orthorhombic TaW3S8 (space group Imm2), neutral W vacancy (site 1 of 2), 24-atom cell; rVV10; near-Fermi-level density of states (DOS, window half-width ≈ 0.4 eV) 0.412 states/eV per atom
tetragonal NbMnPt14 (space group P4/mmm), neutral Pt vacancy (site 5 of 5), 32-atom cell; PBEsol; near-Fermi-level density of states (DOS, window half-width ≈ 0.4 eV) 1.011 states/eV per atom; spin polarisation near the Fermi level 9.57 %; maximum local spin moment 3.730 μ_B
L12 VCo3, Mn-for-vanadium substitution, 1 in 8; vdW-DF-C09; near-Fermi-level density of states (DOS, window half-width ≈ 0.4 eV) 1.219 states/eV per atom; spin polarisation near the Fermi level 13.64 %; net magnetic moment of the simulation cell (spin only) 0.863 μ_B; maximum local spin moment 2.431 μ_B
tetragonal Ba2RhIr3Sn4 (space group P-4m2), neutral Ba vacancy, 30-atom cell; LDA; near-Fermi-level density of states (DOS, window half-width ≈ 0.4 eV) 0.614 states/eV per atom
orthorhombic Ti5Ge (space group Cmmm); PBEsol; near-Fermi-level density of states (DOS, window half-width ≈ 0.4 eV) 1.271 states/eV per atom
orthorhombic yttrium monosilicide (space group Cmcm); MACE-MPA-0 (machine-learned potential); formation energy -0.83 eV/atom
tetragonal Na2AgCl3 (space group I4/mmm); HSE06; formation energy -1.48 eV/atom
monoclinic Rb2CaBr4 (space group C2/m), (010)-oriented surface, 10.8 Å film; PET-MAD-S 1.6 (machine-learned potential); surface energy 0.32 J m⁻²